First-principles data

Ba2InAlO5 [P6_3/mmc] by HSE06 with spin-orbit coupling where it matters, at 300 K -> density-of-states mass of the electrons in HSE06 0.46 mₑ
Ag3NSeO3 [R3c] by HSE06 with spin-orbit coupling where it matters, at 300 K -> density-of-states mass of the electrons in HSE06 0.45 mₑ
GaAlN2 [Pna21] by HSE06 with spin-orbit coupling where it matters, at 300 K -> density-of-states mass of the electrons in HSE06 0.27 mₑ
Sr2CaTeO6 [P21/c] by HSE06 with spin-orbit coupling where it matters, at 300 K -> density-of-states mass of the electrons in HSE06 0.48 mₑ